When Pb3SnO6 (space group R-3) is calculated with GGA-PBEsol, the volume is 14.4 Å³/atom.